Formula & Space group & Method & Heat of formation [eV/atom] \\
\hline
InSnNb$_{2}$S$_{4}$ & P$\bar{3}$m1, trigonal & r2SCAN+rVV10 & -1.0 \\
BeSi$_{4}$O$_{9}$ & C2, monoclinic & r2SCAN & -3.0 \\
Mn$_{2}$TaN$_{3}$ & Cmc2$_{1}$, orthorhombic & r2SCAN & -0.9 \\
CsV$_{7}$O$_{16}$ & P$\bar{4}$, tetragonal & r2SCAN & -2.5 \\
La$_{2}$HfO$_{5}$ & Pnma, orthorhombic & HSE06 & -3.6 \\
AgCuMg$_{4}$In$_{2}$S$_{8}$ & Pm, monoclinic & r2SCAN & -1.1 \\
LaNdGa2O6 & P21/m & r2SCAN & -2.9 \\
Zr$_{3}$Si$_{21}$N$_{32}$ & P$\bar{6}$, hexagonal & r2SCAN & -1.3 \\
Gd$_{4}$NiHf$_{2}$O$_{12}$ & P$\bar{1}$, triclinic & r2SCAN & -3.3 \\
ReAlSi & P4/nmm, tetragonal & r2SCAN & -0.5 \\
ScBe4C2N & R3m & r2SCAN & -0.7 \\
CuAl3PN5 & C2221 & r2SCAN & -1.1 \\